DFT results

| formula | method | remark | energy in the hcp hollow less that in the fcc hollow [eV] |
|---|---|---|---|
| single Pt adatom atop a coherently strained Cu monolayer on Pt(111) | r2SCAN+rVV10 | the added element's arrangement is assumed | 0.129 |